DFT results

monoclinic GaLa3C in C2/m, #12 | r2SCAN meta-GGA | stiffness coefficient c44: 20.9 GPa | stiffness coefficient c55: 26.3 GPa | stiffness coefficient c66: 22.0 GPa | stiffness coefficient c15: 4.1 GPa | stiffness coefficient c25: -6.9 GPa | stiffness coefficient c35: -13.4 GPa
tetragonal Ga6CoLa in P4/mmm, #123 | r2SCAN meta-GGA | stiffness coefficient c11: 157 GPa | stiffness coefficient c12: 53.2 GPa | stiffness coefficient c13: 65.2 GPa | stiffness coefficient c33: 150 GPa | stiffness coefficient c44: 39.3 GPa | stiffness coefficient c66: 46.3 GPa
monoclinic AgPSe3 in C2/m, #12 | r²SCAN+rVV10 (remark: elastically unstable) | stiffness coefficient c11: 61.6 GPa | stiffness coefficient c12: 25.0 GPa | stiffness coefficient c13: 30.8 GPa | stiffness coefficient c22: 44.5 GPa | stiffness coefficient c23: 20.1 GPa | stiffness coefficient c33: 45.8 GPa
C15H10KNO5 in P21 | r²SCAN+rVV10 | stiffness coefficient c44: 5.1 GPa | stiffness coefficient c55: 16.4 GPa | stiffness coefficient c66: 5.6 GPa | stiffness coefficient c15: -4.7 GPa | stiffness coefficient c25: -2.3 GPa | stiffness coefficient c35: -5.7 GPa
Zn2MnSe3 in Cc | r2SCAN meta-GGA | stiffness coefficient c11: 98.5 GPa | stiffness coefficient c12: 46.1 GPa | stiffness coefficient c13: 38.5 GPa | stiffness coefficient c22: 98.6 GPa | stiffness coefficient c23: 38.6 GPa | stiffness coefficient c33: 102 GPa
orthorhombic Ni2ZrHf3 in Fmm2, #42 | r2SCAN meta-GGA | stiffness coefficient c11: 182 GPa | stiffness coefficient c12: 108 GPa | stiffness coefficient c13: 81.7 GPa | stiffness coefficient c22: 178 GPa | stiffness coefficient c23: 146 GPa | stiffness coefficient c33: 201 GPa
rhombohedral Ir3MnLa2 in R-3m, #166 | r2SCAN meta-GGA | stiffness coefficient c11: 223 GPa | stiffness coefficient c12: 86.4 GPa | stiffness coefficient c13: 108 GPa | stiffness coefficient c33: 247 GPa | stiffness coefficient c44: 26.8 GPa | stiffness coefficient c14: 3.5 GPa
monoclinic Ga3NiZr2 in Cm, #8 | r2SCAN meta-GGA | stiffness coefficient c11: 242 GPa | stiffness coefficient c12: 95.6 GPa | stiffness coefficient c13: 58.6 GPa | stiffness coefficient c22: 213 GPa | stiffness coefficient c23: 103 GPa | stiffness coefficient c33: 230 GPa
tetragonal AlCu2La5 in I4/mcm, #140 | r2SCAN meta-GGA | stiffness coefficient c11: 61.9 GPa | stiffness coefficient c12: 38.0 GPa | stiffness coefficient c13: 30.4 GPa | stiffness coefficient c33: 49.2 GPa | stiffness coefficient c44: 16.0 GPa | stiffness coefficient c66: 15.1 GPa
triclinic Ti11BaO20 in P-1, #2 | r²SCAN+U | stiffness coefficient c24: 0.9 GPa | stiffness coefficient c25: 0.7 GPa | stiffness coefficient c26: 13.1 GPa | stiffness coefficient c34: 2.8 GPa | stiffness coefficient c35: -2.0 GPa | stiffness coefficient c36: 3.1 GPa
monoclinic Pb2CaO2Cl2 in C2/m, #12 | r²SCAN+rVV10 | stiffness coefficient c46: -2.6 GPa
triclinic V10BaS16 in P-1, #2 | r2SCAN meta-GGA | stiffness coefficient c44: 37.9 GPa | stiffness coefficient c55: 44.6 GPa | stiffness coefficient c66: 40.2 GPa | stiffness coefficient c14: 5.8 GPa | stiffness coefficient c15: -0.3 GPa | stiffness coefficient c16: -2.6 GPa